Computed values

r²SCAN+U+rVV10 run on V8O7F2 (R-3m) finished: formation enthalpy = -2.3 eV per atom
r2SCAN run on Li2OsNbO6 (R3, #146) finished: ρ_calc = 6.37 g/cc, formation energy with respect to competing phases = 27 meV/atom, E_coh = 5.60 eV per atom
r2SCAN run on RuOsVO6 (P42nm) finished: ρ_calc = 7.76 g/cc, E_coh = 5.64 eV per atom, DOS at E_F = 0.328 per eV per atom
r2SCAN run on Cs12Ag6F19 (P-1, #2) finished: calculated VBM–CBM gap = 0.0 eV
r²SCAN+U run on FeS2O6F2 (P-1, #2) finished: magnetic moment per atom = 0.4 μB per atom
HSE06 run on BaMg2As2 (I4/mmm) finished: calculated VBM–CBM gap = 1.1 eV
r2SCAN run on WMn (Pm-3m, #221) finished: formation enthalpy = 0.3 eV per atom
r2SCAN run on URuIr2 (P4/mmm, #123) finished: magnetic moment per atom = 0.0 μB per atom
r2SCAN run on CsNbCl6 (caesium hexachloroniobate(V)) (R-3m, #166) finished: high-frequency dielectric constant ε_∞ (r2SCAN) = 3.42
r2SCAN run on Y2CoRu3 (R-3m) finished: largest atom-resolved magnetic moment = 1.60 μB, μ_0M_s = 0.09 T, absolute spin polarisation at the Fermi level = 29 %, energy by which FM order is favored over the best competing order = 29 meV per magnetic atom
PBE run on Zr2Os3Ir (P63/mmc, #194) finished: K_0 = 259 GPa
r2SCAN run on Fe4TeSe5 (P1, #1) finished: ρ_calc = 4.91 g/cc, E_coh = 3.61 eV per atom